When bis(cyclopentadienyl)dimethylhafnium adsorbed on a full inhibitor layer of acetylacetone (enol) (bound by Hacac + NH2* → C5H7O2* + NH3; 3.4 per nm²) on amorphous Si3N4 with 4.3 NH2 and 4.3 NH per nm² (1.16 nm² cell) is calculated with HSE06-D3(BJ)//r2SCAN+rVV10 (remark: not checked against measurements; one patch of a glass that a learned potential made; the slab has a lower form), the adsorption energy for molecular (undissociated) adsorption, negative if favorable is -0.76 eV.
When bis(cyclopentadienyl)ruthenium adsorbed on a full inhibitor layer of acetylacetone (enol) (bound by Hacac → C5H7O2* + ½ H2; 2.5 per nm²) on bare Ru(0001) slab (1.57 nm² supercell) is calculated with rev-vdW-DF2//r2SCAN+rVV10 (remark: not checked against measurements), the adsorption energy for molecular (undissociated) adsorption, negative if favorable is -0.71 eV.
When tetrakis(dimethylamido)molybdenum adsorbed on a full inhibitor layer of acetylacetone (enol) (bound by Hacac → C5H7O2* + ½ H2; 2.7 per nm²), less one molecule per cell, on bare W(110) slab (1.48 nm² supercell) is calculated with rev-vdW-DF2//r2SCAN+rVV10 (remark: not checked against measurements; it binds more strongly between the inhibitors; its electronic state is in doubt), the adsorption energy for molecular (undissociated) adsorption, negative if favorable is -1.00 eV.
We ran optB88-vdW//r2SCAN+rVV10 on HfCl4 adsorbed on a full inhibitor layer of dichlorodimethylsilane (bound by SiMe2Cl2 + H* → SiC2H6Cl* + HCl; 2.8 per nm²), less one molecule per cell, on amorphous SiO2 with 4.1 OH per nm² (1.45 nm² cell) (remark: not checked against measurements; one patch of a glass that a learned potential made; the slab has a lower form) and found that its adsorption energy for molecular (undissociated) adsorption, negative if favorable is -0.96 eV.